HSE gives Al₄InAs₃Sb₂ [Imm2] (remark: doubtful: it includes the strain energy of another functional's geometry) a formation energy of -0.42 eV per atom.
HSE gives Li2Nb2Se3Te [P3m1] a formation energy of -1.12 eV per atom.
PBEsol+DMFT gives NiCuO₂ [Pmmm] a largest lasting moment of a d shell in the paramagnet of 1.874 μB and a largest instantaneous moment of a d shell of 1.905 μB.
GGA-PBEsol predicts that HfNb2 [Cmcm] (on the lattice of TiNb2) (remark: without LO-TO splitting) has a highest zone-center phonon frequency of 229 cm⁻¹.
r²SCAN gives CoLuH₆ [R3̄m] (+2.25% biaxial strain in the (0001) plane, other dimensions held) (remark: without LO-TO splitting) a highest zone-center phonon frequency of 2050 cm⁻¹.
r2SCAN+D3(BJ)-ATM predicts that Ba2LaO3F [P4/nmm] has a mean electronic relative permittivity of 3.502, a long-wavelength refractive index (mean over directions) of 1.871 and a birefringence (extraordinary less ordinary index) of -0.029.
GGA-PBEsol gives AuNO3 [R-3c] a hole mass (harmonic mean over directions) of 1.450 m_e.
GGA-PBEsol predicts that tetragonal SiS₂ [I4̄2d] (+0.8% biaxial strain in the (001) plane) has a computed band gap of 2.97 eV.
r2SCAN+SOC predicts that GaLa₄PS₂ [P2/m] has a computed band gap of 0.00 eV.
MACE-MPA-0 (machine-learned potential) predicts that SnPbGe4 [Cm] has a highest zone-centre vibration of the computed cell of 231.9 cm⁻¹ and an energy of mixing from SnGe2 and PbGe2 in the Imma structure of 12.83 meV/atom.
r²SCAN gives Mg₂SnK₂Te₄ [C2/m] (remark: doubtful) a mean electron effective mass of 0.59 electron masses.
PET-MAD-S 1.6 (machine-learned potential) gives MgCdHgZnTe4 [Pm] a volume of 33.1 Å³ per atom.
HSE predicts that PtTa₄ [C2/m] has a formation energy of -0.26 eV per atom.
r²SCAN predicts that C3Si4Ge7 [R3m] has a density of states within about 0.4 eV of the Fermi level of 0.064 states/eV per atom.
GGA-PBEsol predicts that PbSn₆Si₃ [R3m] (on the lattice of Sn6GeSi3) (remark: without LO-TO splitting) has a highest zone-center phonon frequency of 341 cm⁻¹.
r2SCAN+D3(BJ) gives Sn₂ZrHfSe₄Te₄ [C2/m] a density of 6.505 g/cm³, a mean distance to the nearest neighbour of 2.802 Å, a lattice constant a of 26.75 Å, a lattice constant b of 3.896 Å, a lattice constant c of 6.751 Å and a β of the conventional cell of 104.6 °.